First-principles data

Calculations on CsPSO2 (space group No. 71) with LDA yield a formation energy per atom of -1.79 eV atom⁻¹.
Calculations on Fe2Zn2OSe3 (space group No. 21) with HSE06 yield a formation energy per atom of -0.83 eV atom⁻¹.
Calculations on Mg2BeHg3Te6 (space group No. 156) with r2SCAN+SOC yield a formation energy per atom of -0.48 eV atom⁻¹.
With r2SCAN, we obtain for YB2C2 (space group No. 127) a formation energy per atom of -0.59 eV atom⁻¹.
With LAK, we obtain for AlGa3S2Se4 (space group No. 8) (remark: doubtful: it includes the strain energy of another functional's geometry) a formation energy per atom of -0.81 eV atom⁻¹.
Calculations on CoAu2AgIn (space group No. 156) with r2SCAN yield a formation energy per atom of 0.08 eV atom⁻¹.
Calculations on La6Zn4AlGa (space group No. 139) with OFR2 (remark: doubtful: it includes the strain energy of another functional's geometry) yield a formation energy per atom of -0.36 eV atom⁻¹.
With r2SCAN, we obtain for AuCu3Hg4 (space group No. 123) a formation energy per atom of 0.18 eV atom⁻¹.
Calculations on Ti6In2N (space group No. 123) with LDA yield a formation energy per atom of -0.72 eV atom⁻¹.
With r2SCAN, we obtain for HfV5C3N3 (space group No. 156) (remark: doubtful: two programs disagree under PBEsol) a formation energy per atom of -0.82 eV atom⁻¹.
With PBEsol, we obtain for ordered Ba0.5Ca0.5Se3 (space group No. 38) a formation energy per atom of -0.89 eV atom⁻¹.
Calculations on RbK2Cu3Cl6 (space group No. 12) with PBEsol yield a formation energy per atom of -1.18 eV atom⁻¹.